DFT results

Task: estimate the r2SCAN result for Zr₃Co₂Ga₃ (#63).
Answer: heat of formation -0.51 eV per atom

Q: What does r2SCAN give for W₅RuPt₄ (#123)?
A: The heat of formation is -0.14 eV per atom.

Task: estimate the r2SCAN+rVV10 result for AgPtH₂Cl₈ (#12).
Answer: heat of formation -0.63 eV per atom

Q: What does r2SCAN give for Mg2ZnSn (P4/mmm)?
A: The heat of formation is -0.08 eV per atom.

Q: What does r2SCAN give for LaCePr₂N₄ (#10)?
A: The heat of formation is -1.56 eV per atom.

Task: estimate the r2SCAN result for CrMnB₂ (#38).
Answer: heat of formation -0.43 eV per atom

Task: estimate the r2SCAN result for ScMg₄ (#87).
Answer: heat of formation 0.03 eV per atom

Q: What does r2SCAN give for Li2ScNpS4 (P2/m)?
A: The heat of formation is -1.94 eV per atom.

Task: estimate the r2SCAN+U result for K₂UCl₅ (#62).
Answer: heat of formation -2.31 eV per atom

Task: estimate the r2SCAN result for La2AuAl6Ge4 (R-3m).
Answer: heat of formation -0.55 eV per atom

Q: What does r2SCAN+rVV10 give for Rb3CeP2Se8 (P21/c)?
A: The heat of formation is -1.08 eV per atom.

Q: What does r2SCAN+U give for Ni₃Mn₂V(PO₄)₆ (#146)?
A: The heat of formation is -2.09 eV per atom.

Q: What does r2SCAN give for AgBrF (C2/c)?
A: The heat of formation is -0.81 eV per atom.

Q: What does r2SCAN give for Rh₆ZnP₄ (#187)?
A: The heat of formation is -0.69 eV per atom.

Task: estimate the r2SCAN+rVV10 result for Tl₃Ce₃PuS₈ (#166).
Answer: heat of formation -1.69 eV per atom

Task: estimate the r2SCAN result for MnZnSb (#11).
Answer: heat of formation -0.13 eV per atom

Task: estimate the r2SCAN result for Cu3Ag (Pmma).
Answer: heat of formation 0.09 eV per atom

Task: estimate the r2SCAN+rVV10 result for RbLiNpSe3 (P21/m).
Answer: heat of formation -1.58 eV per atom

Task: estimate the r2SCAN result for La₆FeSn₂S₁₄ (#143).
Answer: heat of formation -1.83 eV per atom

Q: What does r2SCAN give for Sc14ZrIn (Amm2)?
A: The heat of formation is -0.02 eV per atom.

Q: What does r2SCAN give for Ti₈Mo₂Fe (#12)?
A: The heat of formation is 0.02 eV per atom.

Task: estimate the r2SCAN result for TbNi₂Si₂ (#139).
Answer: heat of formation -0.88 eV per atom

Task: estimate the r2SCAN result for AgCrTiS₄ (#11).
Answer: heat of formation -1.02 eV per atom

Q: What does r2SCAN give for MnAu₈Zn₆ (#148)?
A: The heat of formation is -0.17 eV per atom.

Q: What does r2SCAN+U+rVV10 give for CsCu₂PtCl₈ (#148)?
A: The heat of formation is -0.92 eV per atom.

Q: What does r2SCAN+U give for Ce₂Hf₂O₇ (#227)?
A: The heat of formation is -3.94 eV per atom.

Q: What does r2SCAN+rVV10 give for C14H42CdN4O16 (C2)?
A: The heat of formation is -0.66 eV per atom.

Task: estimate the r2SCAN result for Y2IrAl8 (P4/mmm).
Answer: heat of formation -0.60 eV per atom

Task: estimate the r2SCAN result for Sc₂Rh₅Si (#55).
Answer: heat of formation -0.93 eV per atom

Task: estimate the r2SCAN+rVV10 result for CdIn₂Cl₂F₂ (#12).
Answer: heat of formation -1.66 eV per atom

Task: estimate the r2SCAN result for LiErSe₂ (#166).
Answer: heat of formation -1.96 eV per atom

Task: estimate the r2SCAN result for LaMgAu4Al2 (R-3m).
Answer: heat of formation -0.65 eV per atom